Relaxed structures from a DFT study of these cases:
- the reaction Sr* + F* + HBr(g) → SrBr* + HF(g) at a top Sr atom (originally bonded to 7 F) on SrF2(111)
- the reaction SrBr* + F* → Sr vacancy + SrFBr(g) at a top Sr atom (originally bonded to 7 F) on SrF2(111)
- the reaction Sr* + 2 F* → Sr vacancy + SrF2(g) at a top Sr atom (originally bonded to 7 F) on SrF2(111)
- the reaction Sr* + 2 F* + HBr(g) → Sr vacancy + SrFBr(g) + HF(g) at a top Sr atom (originally bonded to 7 F) on SrF2(111)
- the etch reaction SrF2(s) + HBr(g) → SrFBr(g) + HF(g) of bulk SrF2 (Fm-3m)
- the reaction Sr* + F* + SiBr4(g) → SrBr* + SiFBr3(g) at a top Sr atom (originally bonded to 7 F) on SrF2(111)
- the reaction Sr* + 2 F* + SiBr4(g) → Sr vacancy + SrFBr(g) + SiFBr3(g) at a top Sr atom (originally bonded to 7 F) on SrF2(111)
- a top Sr atom (originally bonded to 7 F) carrying 1 Br (the surface has 1 F fewer) on SrF2(111)

They can include metastable forms and reference structures, such as a clean host or a free molecule. Learned potentials proposed many of the starting structures, and made any amorphous part.

A slab (1 Br, 53 F and 27 Sr atoms), relaxed in r2SCAN+rVV10 with the first 18 atoms held:
81
Lattice="12.2258 0 0 6.1129 10.5879 0 0 0 27.5" pbc="T T F"
F 2.039 3.528 6.001
F 6.114 3.528 6.001
F 10.19 3.528 6
F 4.077 7.057 6.001
F 8.152 7.057 6.001
F 12.227 7.057 6.001
F 6.114 10.587 6.001
F 10.19 10.587 6
F 14.265 10.586 6.001
Sr 4.076 2.352 6.808
Sr 8.152 2.352 6.808
Sr 12.227 2.352 6.808
Sr 6.114 5.881 6.809
Sr 10.189 5.881 6.808
Sr 14.265 5.881 6.808
Sr 8.152 9.41 6.808
Sr 12.227 9.41 6.808
Sr 16.302 9.41 6.809
F 4.075 4.704 7.644
F 12.227 4.705 7.645
F 14.264 8.232 7.645
F 2.041 1.174 7.651
F 6.116 1.175 7.659
F 10.186 1.178 7.658
F 8.153 4.702 7.66
F 6.119 8.234 7.653
F 10.187 8.238 7.651
F 4.079 2.348 9.285
F 12.227 2.348 9.284
F 8.151 2.35 9.292
F 6.118 5.881 9.287
F 10.186 5.88 9.28
F 14.265 5.882 9.273
F 8.152 9.411 9.294
F 12.227 9.413 9.282
F 16.305 9.414 9.286
Sr 2.041 1.175 10.132
Sr 6.124 1.179 10.142
Sr 10.185 1.179 10.143
Sr 4.074 4.707 10.114
Sr 8.152 4.695 10.142
Sr 12.23 4.707 10.111
Sr 6.117 8.234 10.135
Sr 10.187 8.234 10.132
Sr 14.264 8.23 10.112
F 4.096 0.01 10.989
F 12.209 0.011 10.989
F 2.04 3.527 10.958
F 6.099 3.537 10.975
F 10.207 3.537 10.976
F 8.155 7.034 10.989
F 4.078 7.056 10.959
F 12.225 7.057 10.958
F 14.264 10.568 10.976
F 2.04 1.168 12.598
F 6.186 1.217 12.645
F 10.118 1.217 12.646
F 8.152 4.621 12.643
F 4.052 4.717 12.587
F 12.255 4.719 12.585
F 6.123 8.238 12.598
F 10.184 8.238 12.596
F 14.264 8.204 12.586
Sr 2.04 3.53 13.438
Sr 4.075 7.057 13.44
Sr 12.228 7.057 13.437
Sr 4.083 0.003 13.461
Sr 12.222 0.002 13.462
Sr 6.03 3.577 13.458
Sr 10.275 3.577 13.457
Sr 8.153 7.049 13.462
Sr 14.264 10.489 13.459
F 4.047 2.358 14.223
F 12.258 2.357 14.221
F 6.095 5.903 14.219
F 10.209 5.903 14.218
F 14.266 5.882 14.248
F 8.153 9.412 14.241
F 12.216 9.382 14.221
F 16.313 9.382 14.219
Br 8.151 2.351 15.37

A molecule (1 Br, 1 F and 1 Sr atoms), relaxed in r2SCAN+rVV10:
3
pbc="F F F"
Sr 0.603 0.236 0.126
F 1.281 -1.077 -1.35
Br -1.884 0.841 1.224
